{"formula": "HfNb2MoC4", "sg": "C2/m", "case": "(010) surface, 4.7 Å film", "xc": "GGA-PBEsol", "surface energy σ [J m⁻²]": 3.37}
{"formula": "Ru3RhAl4", "sg": "P4/mmm", "case": "(110) surface, 10.5 Å film", "xc": "HSE06", "remark": "doubtful: it includes the strain energy of another functional's geometry", "surface energy σ [J m⁻²]": 2.49}
{"formula": "TiWN", "sg": "I41md", "case": "(110) surface, 7.4 Å slab", "xc": "GGA-PBEsol", "surface energy σ [J m⁻²]": 3.19}
{"formula": "Ra2LuMoO6", "sg": "Fm-3m", "case": "(110) surface, 5.9 Å slab", "xc": "HISS", "remark": "doubtful: it includes the strain energy of another functional's geometry", "surface energy σ [J m⁻²]": 1.18}